Simulation summary

LAK with a full core hole on r²SCAN geometries gives an O atom (neighbours Zn at 1.92 Å (which has 3 O), Zn at 1.96 Å (4 O), Zn at 2.03 Å (4 O), Zn at 2.06 Å (5 O); 2.75 Å from the defect) at an O vacancy (charge +2; the missing O was bonded to 1 In and 3 Zn; nearest metals In at 2.3 Å, Zn at 2.4 Å, Zn at 2.5 Å, Zn at 2.7 Å and Zn at 3.3 Å) in amorphous In-Zn oxide (In:Zn = 1:2) (1 eV broadening, energy scale calibrated to ZnO's measured peak) (remark: not checked against measurements; a learned potential made the glass) an O K-edge absorption intensity at the top of peak 1 of 2 (as a cross section) of 1.06 Mb and a σ_abs at O K-edge peak 2 of 2 of 0.56 Mb. LAK with a full core hole on r²SCAN geometries predicts that an O atom (neighbours Ga at 1.84 Å (which has 4 O), Zn at 2.02 Å (4 O), In at 2.03 Å (4 O); 3.01 Å from the defect) at an O vacancy (charge 0; the missing O was bonded to 1 In and 2 Zn; nearest metals Zn at 1.7 Å, Zn at 1.7 Å, In at 2.5 Å, Ga at 3.6 Å and Zn at 3.6 Å) in InGaZnO4 quenched into the amorphous state at 270 K ps⁻¹ (1 eV broadening, energy scale calibrated to ZnO's measured peak) (remark: not checked against measurements; a learned potential made the glass) has an O K-edge absorption intensity at the top of peak 1 of 5 (as a cross section) of 0.38 Mb, a σ_abs at O K-edge peak 2 of 5 of 1.16 Mb, a photoabsorption cross-section σ at the 3rd of 5 O K-edge peaks of 0.62 Mb, a cross section at the 4th of 5 maxima in the O K-edge XANES of 0.57 Mb and a cross section at the 5th of 5 maxima in the O K-edge XANES of 0.47 Mb. LAK with a full core hole on r²SCAN geometries predicts that an O atom (neighbours Ga at 1.80 Å (which has 4 O), Ga at 1.83 Å (4 O), Zn at 2.03 Å (5 O)) in amorphous Ga-Zn mixed oxide with a molar Ga-to-Zn ratio of 5:1 (defect-free, quenched sample 7, 1 eV broadening, energy scale calibrated to ZnO's measured peak) (remark: not checked against measurements; a learned potential made the glass) has an O K-edge absorption intensity at the top of peak 1 of 2 (as a cross section) of 0.87 Mb and a σ_abs at O K-edge peak 2 of 2 of 0.98 Mb. r²SCAN with half a core hole gives an O atom (neighbours Zn at 1.94 Å (which has 4 O), Zn at 1.95 Å (4 O), Zn at 1.96 Å (4 O), Zn at 2.10 Å (5 O)) in amorphous Ga-Zn oxide (Ga:Zn = 1:2) (defect-free, quenched sample 3, 1 eV broadening, energy scale calibrated to ZnO's measured peak) (remark: not checked against measurements; a learned potential made the glass) an O K-edge absorption intensity at the top of peak 1 of 2 (as a cross section) of 1.42 Mb and a σ_abs at O K-edge peak 2 of 2 of 0.51 Mb.